monoclinic magnesium tungstate (010)/orthorhombic phosphorus(010) heterojunction / r²SCAN+rVV10 with HSE06 band edges / VBO (MgWO₄ relative to P) -3.17 eV / CBO (MgWO₄ relative to P) 1.25 eV